Calculated properties

Q: What does PBEsol give for hexagonal Sn₃Sb₄ (P6₃/m, No. 176) (P = 1.5 GPa) (remark: doubtful: the cell's symmetry or starting geometry may have kept it from a lower structure)?
A: The volumetric strain is -2.510 %.